Computed values

Task: estimate the HSE06 result for CaPdAl6 (space group P4/mmm) (-2.4% biaxial strain in the (001) plane) (remark: doubtful).
Answer: energy relative to the unstrained cell 6.651 meV/atom

Task: estimate the r2SCAN result for ordered Ga0.5Al0.5N (space group R3m) ((0001) biaxial strain, ε = +3.6%).
Answer: energy relative to the unstrained cell 39.95 meV/atom and mean in-plane stress, positive in tension 15.43 GPa

Q: What does PBEsol give for B2PAs (space group I-42d) (-0.8% biaxial strain in the (100) plane)?
A: The energy relative to the unstrained cell is 1.830 meV/atom and the mean in-plane stress, positive in tension is -2.885 GPa.

Q: What does LDA give for GeC (space group P-6m2) ((0001) biaxial strain, ε = -1%)?
A: The energy relative to the unstrained cell is 4.466 meV/atom and the mean in-plane stress, positive in tension is -5.318 GPa.

Task: estimate the PBEsol result for NaAgHgGeSSe3 (space group P1) (+2% (010) biaxial strain, out-of-plane dimension fixed).
Answer: energy relative to the unstrained cell 4.453 meV/atom and mean in-plane stress, positive in tension 1.378 GPa

Q: What does r2SCAN give for RbInO2 (space group R-3m) (under uniaxial strain of +1.5% in the [0001] direction)?
A: The energy relative to the unstrained cell is 1.586 meV/atom and the uniaxial stress, positive in tension is 2.387 GPa.

Task: estimate the r2SCAN result for Cu3TaS3Te (space group R3m) ([0001], [1-100] shear strain component = +2.25%).
Answer: energy relative to the unstrained cell 1.158 meV/atom and shear stress 0.747 GPa

Task: estimate the MACE-MPA-0 (machine-learned potential) result for Ni5Al (space group Cmmm) (under uniaxial strain of -4.5% in the [001] direction).
Answer: energy relative to the unstrained cell 6.924 meV/atom and uniaxial stress, positive in tension -4.197 GPa

Task: estimate the LDA result for Al4SiC4 (space group P63mc) (+2.25% uniaxial strain along [11-20]).
Answer: energy relative to the unstrained cell 5.573 meV/atom and uniaxial stress, positive in tension 7.229 GPa

Task: estimate the vdW-DF2 result for InS (space group Pnnm) (+1% biaxial strain in the (001) plane).
Answer: energy relative to the unstrained cell 0.978 meV/atom and mean in-plane stress, positive in tension 0.617 GPa

Task: estimate the CHGNet 0.3.0 (machine-learned potential) result for L21 ScCu2In ((001) biaxial strain, ε = +2%).
Answer: energy relative to the unstrained cell 0.789 meV/atom and mean in-plane stress, positive in tension 0.488 GPa

Q: What does WC give for Ba2ZrPbO6 (space group Fm-3m) (under uniaxial strain of -0.5% in the [111] direction)?
A: The energy relative to the unstrained cell is 0.230 meV/atom and the uniaxial stress, positive in tension is -0.955 GPa.

Q: What does rVV10 give for Ge2As2Te5 (space group P-3m1) (under uniaxial strain of -0.75% in the [11-20] direction)?
A: The energy relative to the unstrained cell is 0.339 meV/atom and the uniaxial stress, positive in tension is -0.499 GPa.

Q: What does r2SCAN give for Ga2AlP3 (space group P3m1) ((0001) biaxial strain, ε = +1%)?
A: The energy relative to the unstrained cell is 2.459 meV/atom and the mean in-plane stress, positive in tension is 1.997 GPa.

Q: What does r2SCAN give for Li7TaO6 (space group R3) (-1.5% biaxial strain in the (11-20) plane)?
A: The energy relative to the unstrained cell is 2.582 meV/atom and the mean in-plane stress, positive in tension is -3.030 GPa.

Task: estimate the TM result for Li3NbS3Te (space group R3m) (-2% biaxial strain in the (0001) plane).
Answer: energy relative to the unstrained cell 0.177 meV/atom and mean in-plane stress, positive in tension -0.412 GPa